Calculated properties

r²SCAN gives Fe_{Si} in orthorhombic SiS2 [Ibam] (1 in every 16 substituted) a net spin magnetisation per cell of 4 μB and a largest on-site spin moment of 3.164 μB.
LDA predicts that Ta_{Te} in beta-TeO3 (25% Ta doping) has a net spin magnetisation per cell of 0.965 μB and a largest on-site spin moment of 0.086 μB.
vdW-DF-C09 predicts that Ge substituting for As in KNa2AsI6 [R3] (1 in 4) has a net spin magnetisation per cell of 1 μB and a largest on-site spin moment of 0.161 μB.
N12 predicts that I_{Se} (site 1 of 6) in Cs2ZnP2Se6 [P-1] (1 in every 24 substituted) has a net spin magnetisation per cell of 1.002 μB and a largest on-site spin moment of 0.190 μB.
vdW-DF-cx gives Au substituting for Pt in Ti2Pt2InBi [Fdd2] (1 in 8) (remark: doubtful) a net spin magnetisation per cell of 0.418 μB and a largest on-site spin moment of 0.169 μB.
LDA gives Pb_{Al} (site 1 of 2) in InGa5Al2As8 [R3m] (1 in every 6 substituted) (remark: doubtful) a net spin magnetisation per cell of 0.369 μB and a largest on-site spin moment of 0.078 μB.
r²SCAN predicts that neutral V_{Mn} in RbMnCl3 [Pm-3m] (40-atom supercell) has a net spin magnetisation per cell of 2.999 μB and a largest on-site spin moment of 4.441 μB.
PBEsol predicts that C_{N} (next to 1 Ga, 2 Ge and 1 Zn) in Zn3Ga2Ge3N8 [P-4] (1 in every 16 substituted) (remark: doubtful) has a net spin magnetisation per cell of 0.170 μB and a largest on-site spin moment of 0.035 μB.